First-principles data

LaMgGa [Pnma, no. 62] was studied in DFT (r2SCAN), where its interband ε2 (0.5 eV) equals 37, its interband ε2 (0.75 eV) equals 24, its interband ε2 (1 eV) equals 22, its interband ε2 (1.25 eV) equals 25, its interband ε2 (1.5 eV) equals 32 and its interband ε2 (2 eV) equals 30.
TlPdAuCl₆ [Cm, no. 8] was studied in r2SCAN+rVV10 shifted to the HSE06 gap, where its refractive index at long wavelengths equals 2.22, its electronic permittivity equals 4.94, its refractive index at 589 nm equals 1.95, its birefringence at long wavelengths equals 0.523, its birefringence at 589 nm equals 0.693 and its onset of direct absorption at 1 per μm equals 1.37 eV.